Simulation summary

The reaction Si-O + HF → Si-F + H-O of one molecule with one Si-O bond in densified amorphous SiO2 (at one 1.62 Å bond picked as typical, with the attacked Si bonded to 4 O, and the leaving O to 2 Si at an angle of 139° to the bond) was studied in r2SCAN+rVV10 (remark: this method missed its lab check on reaction energies; the glass is a bond-switching model; the attacked bond doesn't fully break), where its free energy of reaction (each gas at 1 bar, 25 °C) equals 1.10 eV, its free energy of reaction (each gas at 1 bar, 400 °C) equals 1.70 eV and its free energy of reaction (each gas at 1 bar, 900 °C) equals 2.48 eV.
A Zn atom (bonded to 4 O; 2.57 Å from the defect) at an O vacancy (charge +2; the missing O was bonded to 1 In and 3 Zn; nearest metals Zn at 2.0 Å, Zn at 2.3 Å, In at 2.4 Å, Zn at 2.6 Å and Zn at 3.3 Å) in amorphous phase of In-Ga-Zn-O with 1:1:4 cation stoichiometry was studied in HSE06 on r2SCAN geometries (remark: such values missed their lab check; a learned potential made the glass), where its quadrupole coupling C_Q of ⁶⁷Zn equals 20.7 MHz.
Within HSE06 on r2SCAN geometries, an O atom (bonded to 1 In, 1 Ga and 2 Zn; 3.21 Å from the defect) at an O vacancy (charge +2; the missing O was bonded to 2 In, 1 Ga and 1 Zn; nearest metals Ga at 2.2 Å, In at 2.3 Å, In at 2.6 Å, Zn at 3.7 Å and Zn at 3.7 Å) in InGaZnO$_{4}$ in a low-density amorphous state at 5.53 g/cm³ (remark: such values missed their lab check; a learned potential made the glass; includes a lasting rearrangement of the glass) is found to have a quadrupole coupling C_Q of ¹⁷O of -3.98 MHz.
Within r²SCAN, a Zn atom (bonded to 4 O; 3.01 Å from the defect) at interstitial H (charge +1; as a hydroxyl; nearest metals Zn at 2.3 Å, Zn at 2.4 Å, Zn at 2.5 Å, Zn at 2.7 Å and Zn at 3.0 Å) in amorphous oxide of Ga and Zn in the atomic ratio 1:5 (remark: not checked against measurements; a learned potential made the glass; without the cell's charged background, about 0.2 eV higher per unit of positive charge; with the core hole its sign may differ) is found to have an initial-state Zn 1s binding-energy shift (relative to its element's mean in the defect-free film) of 0.36 eV and an initial-state Zn 1s binding-energy shift (relative to the same atom without the defect) of 0.13 eV.